First-principles data

Within r²SCAN, cleavage through a sheet of Re on Ir sites in the (111) plane of Ir (Fm-3m) (3.91 Re per nm² or 1 per 4 primitive cells of the plane, neutral cell, cut between atomic planes 2.22 Å apart) is found to have a rigid separation energy (rigidly separated, far apart) of 5.450 J/m².